CuSc4C2S (space group P-6m2)
functional: vdW-DF-cx
near-Fermi-level density of states (DOS, window half-width ≈ 0.2 eV): 0.475 states/eV per atom